First-principles data

Q: What does r2SCAN give for an O atom (bonded to 1 In, 1 Ga and 2 Zn; 3.84 Å from the defect) at an O vacancy (charge 0; the missing O was bonded to 2 Ga and 1 Zn; nearest metals In at 2.1 Å, Zn at 2.1 Å, Ga at 2.2 Å, Ga at 2.9 Å and In at 3.2 Å) in amorphous InGaZnO4 (remark: not checked against measurements; a learned potential made the glass; with the core hole its sign may differ)?
A: The initial-state contribution to the O 1s binding energy shift from the average over O atoms in the defect-free film is 0.05 eV and the initial-state O 1s core-level binding energy shift relative to the same atom in the defect-free structure is 0.21 eV.

Task: estimate the transition-state theory on r2SCAN+rVV10 (no better than guessing on published processes) result for the initial uptake of bis(2,4-dimethylpentadienyl)ruthenium after the inhibitor acetic acid (100 Pa; a layer with a one-molecule gap in each cell wherever it stays) on Ru(0001) (clean) vs. a-SiO2 (4.1 OH nm⁻²) (precursor at 10 Pa) (remark: this method missed its lab check on sticking probabilities; first steps on ideal surfaces, not a film's selectivity; one patch of a glass that a learned potential made; the slab has a lower form; this approach missed its lab check on selectivity; uptake on Ru(0001) is rough; uptake on SiO2 may be too low).
Answer: log10 of the uptake rate ratio of Ru(0001) to SiO2 at 150 °C -0.1 and log10 of the uptake rate ratio of Ru(0001) to SiO2 at 250 °C -0.5

Q: What does transition-state theory on rev-vdW-DF2//r2SCAN+rVV10 give for (1,3-cyclohexadiene)(p-cymene)ruthenium adsorbed on clean C54-TiSi2(001) (1.57 nm² cell, gas at 10 Pa) (remark: not checked against measurements; the adsorbed molecule has a nearly broken bond; the slab has a lower form)?
A: The log10(equilibrium coverage) of the molecularly adsorbed species at 250 °C, as a fraction of sites and with reactions neglected is 0.0.

Q: What does optB86b-vdW give for a 4-layer stack of MoS2 in AbA BaB AbA BaB stacking (sites lettered from the bottom, anions in capitals) (remark: not checked against measurements)?
A: The electrostatic potential offset of layer 2 relative to layer 1 (averaged over each layer's atoms, layers labelled from the bottom) is 7.6 mV, the electrostatic potential offset of layer 3 relative to layer 2 (averaged over each layer's atoms, layers labelled from the bottom) is 0.0 mV and the electrostatic potential offset of layer 4 relative to layer 3 (averaged over each layer's atoms, layers labelled from the bottom) is -7.6 mV.

Task: estimate the RPBE-D3//r2SCAN+rVV10 result for CH4 on fluorinated monoclinic HfO2(001) with F_br at 7.6 nm⁻² (coverage 0.95 per nm², intact) (remark: not checked against measurements; one of several forms of this termination; the surface is metastable, as it has a lower form).
Answer: adsorption energy (negative if bound) -0.19 eV

Q: What does r2SCAN with HSE06 band edges + a polaron self-interaction correction give for gadolinium substituting for indium in ordered In0.125Al0.875N in Cm (an ordered alloy, with chemical potentials relative to the elements of -3.45 eV for Gd and 0 eV for In) (remark: the guest's 4f shell is frozen; not checked against measurements)?
A: The defect formation energy ΔH_D,q (q = +1, E_F = E_V) is 1.25 eV.

Q: What does scalar-relativistic MP2 give for a two-atom system of uncharged W and Bi in free space (lowest electronic state found, relative to the separate atoms) (remark: not checked against measurements)?
A: The energy relative to the separated atoms at R = 1 Å is 358.0 eV and the energy relative to the separated atoms at R = 1.1 Å is 230.7 eV.

Q: What does LDA on rescaled PBEsol geometries give for the ledge along [1-10] on the (110)-oriented surface of ruthenium aluminide (RuAl) in Pm-3m (unreconstructed, one layer high, from the vicinal (3 3 -1) surface with terraces 8.9 Å wide, lowest-energy edge termination in PBEsol at midway chemical potentials, whose least coordinated atom is Al with 7 neighbours, with 0.5 more Al atoms per period than the crystal and its terraces would have) (remark: the same calculation in r2SCAN+rVV10 missed its lab check; not converged with the slab's thickness or the k-mesh)?
A: The step-edge formation energy per repeat (Δμ at the centre of the window between the elemental limits) is 119 meV, the step formation energy β per unit length (chemical potentials halfway between the elemental limits) is 28.4 meV/Å, the E_step per period (Ru-rich, μ_Ru = μ of pure Ru) is 433 meV and the E_step per period (Al-rich, μ_Al = μ of pure Al) is -195 meV.

Task: estimate the LAK on r2SCAN geometries result for an O atom (bonded to 3 Ga; 3.76 Å from the defect) at an O vacancy holding one H (charge +1; as H on metal; the missing O was bonded to 4 Ga; nearest metals Ga at 1.8 Å, Ga at 2.1 Å, Ga at 2.2 Å, Ga at 2.3 Å and Ga at 3.4 Å) in amorphous Ga2O3 (remark: such values missed their lab check; a learned potential made the glass).
Answer: oxygen-17 quadrupolar coupling C_Q 5.32 MHz

Q: What does ωB97M(2)//PBE0-D3(BJ) give for the gas-phase reaction AlF → Al + F (remark: not checked against measurements)?
A: The Δ_rH(298 K) is 674.0 kJ mol⁻¹.

Task: estimate the harmonic transition-state theory on optB88-vdW//rev-vdW-DF2 result for CH2CCC* → CH2C* + C2* on Ni/Si-terminated NiSi(111) with 13.0 Si/nm² preadsorbed (1.16 nm² cell) (remark: the same calculation in rev-vdW-DF2 missed its lab check on clean surfaces' barriers; the surface itself rearranges).
Answer: log₁₀ of the forward rate constant k_f (s⁻¹) at 200 °C -1.2, log₁₀ of the forward rate constant k_f (s⁻¹) at 300 °C 1.5, log₁₀ of the forward rate constant k_f (s⁻¹) at 400 °C 3.4 and log10 of the reverse reaction rate per site in s⁻¹ at unit coverages and 300 °C 2.9

Task: estimate the PBE0-D3(BJ)/SMD//B3LYP-D4 with no outer waters and a literature proton hydration energy result for the reversible dissociation of C4H7NO4(aq) to C4H6NO4⁻(aq) and H⁺(aq) (ligand, in any protonation state: L-aspartate) (remark: the same calculation in ωB97M-V/SMD missed its lab check; the method's mean absolute error on like measurements is 3.8 log units).
Answer: acid dissociation exponent at 25 °C 7.9

Task: estimate the r2SCAN result for interstitial C at the coincidence interface of tetragonal MoSi2(110) with Ti(0001) (one solute atom per 0.71 nm², matched at 4:9 surface cells, rotated by 0.1°, Ti strained by 2.8% and 2.5%) (remark: not checked against measurements; an idealized interface, with no sites tried inside the Ti; the conductor would break within itself first).
Answer: E_FS^seg, bulk MoSi2 interstitial site to MoSi2 fracture surface (negative if bound) -4.27 eV

Q: What does RPBE//rev-vdW-DF2 give for HCOO adlayer on the Mo(111) surface (1.2 nm² cell) (remark: lies above a mixture of thinner and denser layers in rev-vdW-DF2)?
A: The average formation energy per adsorbate at a coverage of 10.0 nm⁻², relative to gas-phase H2O, CH4 and H2 is 1.91 eV.

Task: estimate the harmonic transition-state theory on rev-vdW-DF2 result for O2(a) → 2 O(a) over Ir(211) (remark: this method missed its lab check on barriers; it probably has a faster way to split).
Answer: log₁₀ of the forward rate constant k_f (s⁻¹) at 200 °C 13.0, log₁₀ of the forward rate constant k_f (s⁻¹) at 300 °C 13.0, log₁₀ of the forward rate constant k_f (s⁻¹) at 400 °C 13.0, log10 of the reverse reaction rate per site in s⁻¹ at unit coverages and 300 °C -10.4 and common logarithm of the reaction probability per molecule striking the surface from the gas at 300 °C 0.0

Q: What does r2SCAN on r2SCAN+rVV10 geometries give for the reaction Si-C + H2O → Si-OH + H-C of one molecule with one Si-C bond in amorphous Si36N22C28H54 (SiCN:H, [H] = 39 at.%) (at one 1.91 Å bond picked for a low transition state, with the attacked Si bonded to 1 N and 3 C, and the leaving C to 4 Si at angles of 99°, 102° and 108° to the bond) (remark: the same calculation in r2SCAN+rVV10 missed its lab check on reaction energies; the glass is a bond-switching model)?
A: The net reaction energy E_rxn (reference: molecule in vacuum and empty glass matrix, negative values favorable) is -0.10 eV.

Q: What does r2SCAN give for an oxygen vacancy adjacent to fluorine substituting for oxygen in ordered Hf0.5Zr0.5O2 in Pc (polar orthorhombic phase, Hf and Zr in alternate (001) planes, charge +1, on the O site with 2 Hf at 2.12 to 2.24 Å and 2 Zr at 2.15 to 2.26 Å and the O site with 2 Hf at 2.04 to 2.13 Å and 1 Zr at 2.17 Å)?
A: The mean QTAIM charge q(O) of 2 atoms 3.1 Å from the centre of the defect is -1.33 e, the net Bader charge of one hafnium atom located 3.1 Å from the centre of the defect is 2.48 e, the net Bader charge of one oxygen atom located 3.4 Å from the centre of the defect is -1.35 e, the net Bader charge of one zirconium atom located 3.6 Å from the centre of the defect is 2.11 e, the net Bader charge of one oxygen atom located 3.7 Å from the centre of the defect is -1.36 e and the net Bader charge of one zirconium atom located 3.9 Å from the centre of the defect is 2.67 e.

Q: What does r2SCAN+rVV10 give for the band of the antisymmetric C-H stretch of CH3 bonded to N (the higher in wavenumber of 2 such; 4 modes per cell) at the reacting site after the step O-H* + SiMe2(NMe2)2 → O-SiMe(NMe2)2* + CH4 on amorphous SiO2 slab bearing 4.1 OH per square nanometer of surface (1.5 nm² cell) (remark: not checked against measurements; one small patch, and a learned potential made the glass; the product may have lower forms)?
A: The integrated IR absorption intensity per cell, polarised along the surface normal is 7.3 km/mol.

Q: What does r2SCAN+rVV10//rev-vdW-DF2 give for Al(iPr-amd)Cl2 adsorbed on Al-terminated θ-CuAl2(001) (iPr-amd: N,N'-diisopropylacetamidinate) (remark: the same calculation in rev-vdW-DF2 missed its lab check on binding energies)?
A: The ΔG_ads (harmonic approximation, 200 °C, 10 Pa) is 0.25 eV, the ΔG_ads (harmonic approximation, 300 °C, 10 Pa) is 0.62 eV and the ΔG_ads (harmonic approximation, 400 °C, 10 Pa) is 0.98 eV.

Q: What does HSE06 give for O interstitial in 5:1:3 (In:Ga:Zn) amorphous In-Ga-Zn oxide (at a site where it rests at charge 0 as a peroxide ion, with O bonded to Zn at 1.97 Å, In at 2.35 Å, and O bonded to In at 2.11 Å, In at 2.16 Å) (remark: a learned potential made the glass; not checked against measurements, and a related check on crystals missed; a single hole may be bound too weakly; one site in one model)?
A: The effective Hubbard correlation energy U of the defect is -0.34 eV.

Q: What does scalar-relativistic PBE0 give for an isolated pair of neutral Cr and Mo atoms (lowest electronic state found, relative to the separate atoms) (remark: not checked against measurements)?
A: The energy relative to the separated atoms at R = 1.2 Å is 30.06 eV, the energy relative to the separated atoms at R = 1.3 Å is 15.91 eV, the energy relative to the separated atoms at R = 1.4 Å is 7.845 eV, the energy relative to the separated atoms at R = 1.5 Å is 3.561 eV, the energy relative to the separated atoms at R = 1.6 Å is 1.317 eV and the energy relative to the separated atoms at R = 1.8 Å is -0.425 eV.

Q: What does BEEF-vdW on rescaled rev-vdW-DF2 geometries give for Hf in place of one Si atom 4.1 Å below the Si-terminated NbSi2(10-12) surface (remark: the same calculation in rev-vdW-DF2 missed its lab check on pure metals)?
A: The ΔE_sub (Hf from Hf(s), Si to Si(s)) is 1.51 eV.

Task: estimate the transition-state theory on r2SCAN-D4//PBE0-D3(BJ) result for the gas-phase reaction SeH(iPr) → SeH2 + propene (remark: not checked against measurements).
Answer: log10 of the high-pressure-limit unimolecular rate constant k∞ in s⁻¹ at 200 °C -9.7, log10 of the high-pressure-limit unimolecular rate constant k∞ in s⁻¹ at 300 °C -5.6 and log10 of the high-pressure-limit unimolecular rate constant k∞ in s⁻¹ at 400 °C -2.7

Task: estimate the TASK on r2SCAN geometries result for tellurium-doped germanium (Fd-3m) with a substitutional dopant concentration of 8.1×10²⁰ cm⁻³ (1.85 at.%) (periodic array of neutral dopants, at the undoped r2SCAN lattice, no spin-orbit coupling, conduction band edge taken at L) (remark: not checked against measurements).
Answer: rigid-band Fermi level above the CBM of the pristine host at the same electron density 0.600 eV and density of states at E_F with the host bands unperturbed and E_F shifted to give the same electron concentration 7.3e+21 per eV per cm³

Q: What does PBEsol on r2SCAN geometries give for an interstitial Mo atom in amorphous SiOC with 9% C and no H (charge +3, Fermi level at mid-gap, mean over cells' lowest sites) (remark: not checked against measurements; the glass is a bond-switching model)?
A: The solution energy relative to bulk Mo is 8.08 eV and the E_sol vs. isolated Mo atom is 0.96 eV.

Q: What does rev-vdW-DF2//r2SCAN+rVV10 give for Mo(CO)6 adsorbed on a full inhibitor layer of trichloro(propyl)silane (bound by Si(nPr)Cl3 → SiC3H7* + 3 Cl*; 1.3 per nm²), less one molecule per cell, on clean W(110) (1.48 nm² cell) (remark: not checked against measurements; the adsorbed molecule has taken so much charge that it has all but reacted)?
A: The non-dissociative adsorption energy (negative if bound) is -4.89 eV.

Q: What does rev-vdW-DF2 give for NH/Ru(0001) with 5.9 NH nm⁻² preadsorbed (1.02 nm² cell) (remark: this method missed its lab check on clean surfaces)?
A: The ΔE_form (ref. NH3(g) and H2(g)) is -0.38 eV and the change in adsorption energy relative to the clean surface (positive = weaker binding) is 0.43 eV.

Task: estimate the r2SCAN ΔSCF on r2SCAN+rVV10 geometries result for a clean (001)-oriented monoclinic ZrO2 surface (remark: its lab check passed, but had no case like this; the surface is metastable, as it has a lower form).
Answer: vacuum-referenced O 1s XPS binding energy of the interior component at a depth of roughly 5 Å (calibrated to a single measured peak) 535.68 eV

Q: What does DD-r2SCAN give for hafnium substituting for gallium in gallium arsenide (GaAs) (net spin 0 μB at charge +1 and 1 μB at charge 0) (remark: such barriers missed their lab check, and real ones can be far lower)?
A: The electron capture barrier E_b (classical, CCD, initial charge state q = +1) is 0.00 eV and the non-radiative electron-capture barrier by Marcus theory, starting from charge state +1 is 0.00 eV.

Q: What does r2SCAN give for an O atom (bonded to 1 In and 2 Ga; 3.27 Å from the defect) at an O vacancy (charge 0; the missing O was bonded to 4 In; nearest metals In at 1.9 Å, In at 2.1 Å, In at 2.2 Å, Ga at 3.3 Å and In at 3.6 Å) in amorphous In-Ga-O with In:Ga = 1:2 (remark: such values missed their lab check; a learned potential made the glass)?
A: The oxygen-17 quadrupolar coupling C_Q is 5.14 MHz and the EFG asymmetry parameter η is 0.71.

Task: estimate the r2SCAN+rVV10 result for the band of the bend of SiH bonded to three Si (the lower in wavenumber of 2 such; 2 modes per cell) at the reacting site after the step Si2H6(g) → SiH3* + SiH3* (at two bonded surface atoms (bare Ge and bare Ge)) on Si(110) with adsorbed H covering the rest of the surface (1.3 nm² cell) (remark: the product may have lower forms).
Answer: intensity-weighted band center in the harmonic approximation 615 cm⁻¹ and vibrational wavenumber in the harmonic approximation with hydrogen exchanged for deuterium 463 cm⁻¹

Q: What does r2SCAN give for copper substituting for nitrogen in Ti2CN in I4_1/amd (an ordered alloy) (remark: not checked against measurements)?
A: The solution energy of Cu relative to bulk Cu and N2 is 6.05 eV.